Computed values

1. F interstitial at the (131) twin boundary of C54-type TiSi₂, most stable site, one solute atom per 0.73 nm², with a the shortest axis and c the longest: DFT-r2SCAN distance from the F solute to the nearest Si atom 1.83 Å, distance from the F solute to the nearest Ti atom 2.08 Å, Bader charge on the F solute atom -0.94 e, atomic volume of the F solute (Voronoi) 11.0 Å³
2. interstitial F at the (103)[010] symmetric tilt grain boundary in C11b WSi₂, lowest-energy site, one solute atom per 1.00 nm²: DFT-r2SCAN distance from the F solute to the nearest Si atom 1.63 Å, distance from the F solute to the nearest W atom 2.04 Å, Bader charge on the F solute atom -0.98 e, atomic volume of the F solute (Voronoi) 11.0 Å³
3. interstitial F at the (110) twin boundary in MnP-type NiSi, most stable site, one solute atom per 0.68 nm²: DFT-r2SCAN distance from the F solute to the nearest Si atom 1.73 Å, Bader charge on the F solute atom -0.98 e, atomic volume of the F solute (Voronoi) 12.9 Å³